| compound | system | theory | remark | result |
|---|---|---|---|---|
| InGaZnO4 in the amorphous state | O atom (bonded to 1 In and 3 Zn; 2.88 Å from the defect) at an O vacancy holding one H (charge -1; as H on metal; the missing O was bonded to 1 Ga and 2 Zn; nearest metals Zn at 1.9 Å, Ga at 2.0 Å, Zn at 2.1 Å, Ga at 2.6 Å and Zn at 2.9 Å) | r2SCAN | such values missed their lab check; a learned potential made the glass; metals trap two of the electrons, and in HSE06 such forms are almost never as stable as charge +1; includes a lasting rearrangement of the glass | nuclear quadrupole coupling constant C_Q of ¹⁷O -2.15 MHz; asymmetry parameter of the nuclear quadrupole interaction 0.87 |
| amorphous In-Ga-Zn oxide (In:Ga:Zn = 5:1:3) | O atom (bonded to 1 In, 1 Ga and 2 Zn at 1.84 to 2.12 Å), defect-free, quenched sample 4 | HSE06 on r²SCAN geometries | such values missed their lab check; a learned potential made the glass | nuclear quadrupole coupling constant C_Q of ¹⁷O -2.66 MHz |
| amorphous In-Ga-Zn-O (In:Ga:Zn = 2:1:1) | O atom (bonded to 1 In and 2 Ga; 3.38 Å from the defect) at interstitial H (charge +1; as a hydroxyl; nearest metals Ga at 2.5 Å, In at 2.7 Å, In at 3.0 Å, In at 3.3 Å and Zn at 3.5 Å) | LAK on r²SCAN geometries | such values missed their lab check; a learned potential made the glass | nuclear quadrupole coupling constant C_Q of ¹⁷O 4.45 MHz |
| amorphous In-Ga-Zn-O (In:Ga:Zn = 1:2:1) | O atom (bonded to 1 In and 2 Ga; 2.62 Å from the defect) at an O vacancy holding one H (charge +1; as H on metal; the missing O was bonded to 1 In, 2 Ga and 1 Zn; nearest metals Ga at 1.8 Å, In at 2.0 Å, Ga at 2.5 Å, Zn at 2.6 Å and Ga at 3.7 Å) | LAK on r²SCAN geometries | such values missed their lab check; a learned potential made the glass | nuclear quadrupole coupling constant C_Q of ¹⁷O 5.48 MHz |